| formula | symmetry | case | theory | result |
|---|---|---|---|---|
| CsTlBr2 | R-3m | Cl substituting for Br, 1 in 14 | r²SCAN | cell length a 4.934 angstrom; length of lattice vector c 24.09 angstrom; average distance from the impurity site to the 6 nearest atoms 3.407 angstrom; atomic volume change ΔΩ/Ω0 -0.850 % |
| TiSi₃C₄ | Amm2 | niobium at the titanium position, 1 in 6 | r²SCAN | cell length a 3.135 angstrom; unit-cell edge length b 6.332 angstrom; length of lattice vector c 8.933 angstrom; average distance from the impurity site to the 4 nearest atoms 2.027 angstrom; atomic volume change ΔΩ/Ω0 0.510 % |